## H$_2$HfTe (space group R3m, rhombohedral)
PBEsol+D3(BJ)+SOC results
atomic volume: 12.8 Å³/atom

## zirconium ruthenium nitride (ZrRu$_2$N$_3$) (space group P4/mmm, tetragonal)
PBEsol results
total magnetic moment per atom: 0.08 Bohr magnetons per atom

## ZrPtNi4 (space group F-43m)
WC results
mean density of states in a window of roughly ±0.2 eV centred on E$_F$: 1.069 states/eV per atom

## CSi$_2$Sn$_3$ (space group Imm2, orthorhombic)
HSE06 results
calculated bandgap: 0.00 eV

## BaLaS2F (space group P4/nmm)
revPBE0 results
lowest optical phonon frequency at Γ (imaginary shown as negative): 18.61 cm⁻¹

## SnGe3 (space group Imm2)
r²SCAN results
highest Γ-point phonon frequency of the simulation cell: 266.1 cm⁻¹

## InGa4AlNP5 (space group Cm)
HSE06 results
remark: doubtful: it includes the strain energy of another functional's geometry
E$_{mix}$ (ref. In$_5$AlNP$_5$ and Ga$_5$AlNP$_5$, both Cm): -40.14 meV atom⁻¹

## Cd-In-Ga compound Cd$_3$InGa$_8$ (space group P-4m2, tetragonal)
r²SCAN results
formation energy per atom: 0.13 eV atom⁻¹